Calculated properties

Cd1 N2 Si1 [I-42d]
functional: DFT-HSE06
calculated bandgap energy: 3.06 eV